Calculations on the gas-phase reaction WO2H2 → WO2H + H with ωB97M-V//PBE0-D3(BJ) (remark: not checked against measurements) yield a BDE at 298 K of 336.6 kJ/mol, a ΔG (298 K, 1 bar) of 300 kJ/mol, a ΔG (500 K, 1 bar) of 274 kJ/mol and a ΔG (700 K, 1 bar) of 248 kJ/mol.
With ωB97M(2)//PBE0-D3(BJ), we obtain for the gas-phase reaction HfCpF3 → HfCpF2 + F (remark: not checked against measurements) a BDE at 298 K of 646.7 kJ/mol.
Calculations on the gas-phase reaction B(iBu)3 → B(iBu)2 + iBu with r2SCAN-D4//PBE0-D3(BJ) (remark: not checked against measurements) yield a BDE at 298 K of 378.7 kJ/mol.
With CCSD(T)//PBE0-D3(BJ), we obtain for the gas-phase reaction ZnH(OMe) → ZnH + OMe (remark: not checked against measurements) a BDE at 298 K of 380.2 kJ/mol.
Calculations on the gas-phase reaction Hf(MeCp)I3 → Hf(MeCp)I2 + I with PBE0-D3(BJ) (remark: not checked against measurements) yield a BDE at 298 K of 337.9 kJ/mol and a reaction entropy at a temperature of 298 K and a pressure of 1 bar of 149 J/(mol K).
Calculations on the gas-phase reaction Ge(OH) → Ge + OH with ωB97M(2)//PBE0-D3(BJ) (remark: not checked against measurements) yield a BDE at 298 K of 410.4 kJ/mol.
With ωB97M-V//PBE0-D3(BJ), we obtain for the gas-phase reaction InCl2(O2CH) → InCl2 + O2CH (remark: not checked against measurements) a BDE at 298 K of 401.4 kJ/mol, a ΔG (298 K, 1 bar) of 346 kJ/mol, a ΔG (500 K, 1 bar) of 307 kJ/mol and a ΔG (700 K, 1 bar) of 268 kJ/mol.
With PBE0-D3(BJ), we obtain for the gas-phase reaction Ag(OtBu) → Ag + OtBu (remark: not checked against measurements) a BDE at 298 K of 170.4 kJ/mol and a reaction entropy at a temperature of 298 K and a pressure of 1 bar of 123 J/(mol K).
With CCSD(T)//PBE0-D3(BJ), we obtain for the gas-phase reaction GaCl3(NCMe) → GaCl3 + MeCN (NCMe: acetonitrile) a BDE at 298 K of 85.7 kJ/mol.
Calculations on the gas-phase reaction Ir(acnac)3 → Ir(acnac)2 + acnac (acnac: 4-methylamino-3-penten-2-onato) with ωB97M-V//PBE0-D3(BJ) (remark: not checked against measurements) yield a BDE at 298 K of 319.3 kJ/mol, a ΔG (298 K, 1 bar) of 248 kJ/mol, a ΔG (500 K, 1 bar) of 200 kJ/mol and a ΔG (700 K, 1 bar) of 152 kJ/mol.
With PBE0-D3(BJ), we obtain for the gas-phase reaction La(guan)3 → La(guan)2 + guan (guan: N,N'-diisopropyl-2-dimethylamidoguanidinato) (remark: not checked against measurements; the functionals disagree widely) a BDE at 298 K of 462.0 kJ/mol and a reaction entropy at a temperature of 298 K and a pressure of 1 bar of 240 J/(mol K).
With r2SCAN-D4//PBE0-D3(BJ), we obtain for the gas-phase reaction SO2Cl2 → SO2Cl + Cl (remark: not checked against measurements) a BDE at 298 K of 245.8 kJ/mol.